Computed values

| compound | space group | system | theory | remark | electron affinity [eV] | expt. |
|---|---|---|---|---|---|---|
| InGa₂Te₃ | - | free-standing 2D crystal | PBEsol | - | 3.83 | - |
| C | Ia-3 | (001) surface, 6.7 Å film, hydrogen-capped | HSE06@PBE | - | 0.82 | - |
| Janus PtSSe | P3m1, trigonal | free-standing 2D crystal, 2L | PBE+D3(BJ) | doubtful | 5.34 | - |
| InGaSe2 | - | Pb substituting for In in a sheet, 1 in 8 | r²SCAN+rVV10 | doubtful | 4.36 | - |
| SnSSe | P3m1, trigonal | free-standing 2D crystal, 3L | LDA | doubtful | 5.46 | - |
| Co₂AsI(11-20) surface | P-6m2, hexagonal | thickness t = 5.4 Å | r2SCAN | - | 4.91 | - |
| Zn2SeTe | R3m | (11-20) surface, 4.2 Å film | HSE06@PBE | - | 3.02 | - |
| CaCdCl₄ | C2/m, monoclinic | free-standing 2D crystal, 1-layer-thick film | PBE+D3(BJ) | - | 3.95 | - |
| Sb₄SeSTe₄ | Pm, monoclinic | free-standing 2D crystal, 1-layer-thick film | r²SCAN+rVV10 | doubtful | 4.27 | - |
| corundum-type indium oxide(0001) surface | - | thickness t = 9.7 Å | HSE06@PBE | - | 4.68 | In2O3 (Ia-3): electron affinity 4.5 eV |
| BaLaGaO4 | I4mm | (100) surface, 4.0 Å film | optB88-vdW | - | 1.62 | - |
| Ge6SiC | P3m1 | (11-20) surface, 9.5 Å film | PBEsol | - | 4.47 | - |
| CsYHgSe₃(110) surface | Cmcm, orthorhombic | thickness t = 12.2 Å | r2SCAN | - | 3.03 | - |
| Sc₂TiSiO₇(010) surface | Cm, monoclinic | thickness t = 13.0 Å | HSE06 | - | 1.69 | - |
| MoWSe3Te | - | sheet | PBEsol | doubtful | 3.48 | - |
| InAlO₃(11-20) surface | R3m, rhombohedral | thickness t = 11.5 Å | r2SCAN | - | 4.65 | - |
| AlGa₃TeSeS₂ | - | free-standing 2D crystal | r2SCAN | - | 3.90 | - |
| monoclinic ZrO2 | P21/c | (001) surface, 10.4 Å film | SCAN | - | 3.36 | ZrO2 (phase not stated): electron affinity 2.5 eV |
| HfGeO4 | Cmmm | (100) surface, 9.7 Å film | PBEsol | - | 7.18 | - |
| Ge₂NPO(010) surface | Cc, monoclinic | thickness t = 6.2 Å | HSE06@PBE | - | 4.02 | - |
| Ge5SiP6 | Cm | sheet, 1 layer | HSE06@PBE | - | 3.64 | - |
| CaGa₂Sb₂(11-20) surface | R-3m, rhombohedral | thickness t = 4.4 Å | PBE | - | 3.44 | - |
| MoPBr | R3m | sheet, 1 layer | r2SCAN | doubtful | 3.15 | - |
| YAlN₂(11-20) surface | P3m1, trigonal | thickness t = 3.5 Å | PBEsol | - | 1.96 | - |